rVV10 gives As14Be2Te19 [P1] (long dopant–dopant distance) a theoretical energy separation between the highest filled and lowest empty states of 0.000 eV.

PBEsol predicts that a neutral C monovacancy (5-fold site) in RbC [Pnma] (32 atoms per supercell) has a theoretical energy separation between the highest filled and lowest empty states of 0.559 eV.